First-principles data

Compound & Space group & System & Method & Remark & Result \\
\hline
hexagonal La2O3 & P-3m1 & Si on La's site next to interstitial O, charge +2, spin 1/2, about Cs symmetry, nucleus: Si with 4 O at 1.65 to 1.68 Å, part of the defect, 2.96 Å from the atom with the most spin & DD-PBE0 on HSE06 geometries & the isotropic part lacks core polarization & isotropic ²⁹Si hyperfine parameter A$_{iso}$ 1.34 MHz; ²⁹Si dipolar hyperfine coupling T (A∥ = a$_{iso}$ + 2T) -0.41 MHz \\
2H-MoS2 (P63/mmc) with Cl on 2.08% of the S sites (7.7×10²⁰ cm⁻³) & - & bulk layered crystal, periodic array of neutral dopants, at the undoped r2SCAN+rVV10 lattice, site symmetry m, no spin-orbit coupling & TASK on r2SCAN+rVV10 geometries & not checked against measurements; another form is close in energy, and other methods may prefer it & computed average majority-spin in-gap impurity band energy relative to the VBM 0.74 eV; computed lowest energy of the dopant-induced majority-spin band in the gap, referenced to the top of the valence band 0.63 eV; computed top of the spin-up (majority) in-gap impurity band, referenced to the valence band top 0.79 eV; occupation of the spin-up (majority) impurity band in the bandgap 100 %; weight of the majority-spin in-gap impurity states on the Cl site 9 %; contribution of the atoms neighboring Cl to the majority-spin in-gap impurity band 63 % \\
a-Ga-Zn-O (cation ratio Ga:Zn = 2:1) & - & Ga atom (bonded to 4 O; 3.52 Å from the defect) at interstitial H (charge -1; as a hydroxyl; nearest metals Ga at 2.3 Å, Zn at 2.4 Å, Ga at 2.5 Å, Ga at 2.5 Å and Zn at 2.7 Å) & r²SCAN & not checked against measurements; a learned potential made the glass; metals trap two of the electrons; includes a lasting rearrangement of the glass; without the cell's charged background, about 0.2 eV higher per unit of positive charge; with the core hole its sign may differ & Ga 1s BE shift (initial state only) vs. mean Ga BE of the defect-free film 0.19 eV; defect-induced initial-state shift in the Ga 1s binding energy of the same atom 0.12 eV \\
gaseous SiMe2(SiMe3) & - & name: dimethyl(trimethylsilyl)silicon & binary-encounter-Bethe (BEB) theory on G0W0 levels//ωB97X-D3(BJ) & this method missed its lab check & maximum of the total ionization cross section σ$_{ion}$(E) for electron collisions 24.2 Å² \\